Calculated properties

DFT (PBEsol) predicts that magnesium indium aluminum selenide (MgInAlSe4) (I-4) (+0.5% biaxial strain in the (110) plane) has an average volume per atom of 26.9 Å³/atom. TPSSh gives scandium indium nitride (ScInN2) (P4/nmm) (+1.5% biaxial strain in the (001) plane) a theoretical energy band gap of 1.23 eV. r²SCAN+rVV10 gives cadmium lead oxide (CdPbO3) (R-3) (remark: doubtful: the gap is so narrow that the bands may be inverted) an electron effective mass of 0.12 m_0. DFT (PBEsol) gives HfRuC (P-62m) (remark: without LO-TO splitting) a maximum zone-center phonon frequency (no LO-TO splitting) of 448 cm⁻¹. DFT (PBEsol) predicts that intermetallic CoAuCu (P3m1) (+1% biaxial strain in the (11-20) plane) (remark: without LO-TO splitting) has a maximum zone-center phonon frequency (no LO-TO splitting) of 243 cm⁻¹. r2SCAN meta-GGA gives Ta2AlC MAX phase (-2.4% biaxial strain in the (10-10) plane) a lowest q = 0 optical phonon frequency ν_opt (minus sign if imaginary) of 70.78 cm⁻¹. HSE06 hybrid DFT predicts that WCo (Pmma) (remark: without LO-TO splitting) has a maximum zone-center phonon frequency (no LO-TO splitting) of 261 cm⁻¹. r2SCAN meta-GGA predicts that intermetallic NbNi4Ga (C2/m) (-1% biaxial strain in the (010) plane) (remark: without LO-TO splitting) has a maximum zone-center phonon frequency (no LO-TO splitting) of 313 cm⁻¹.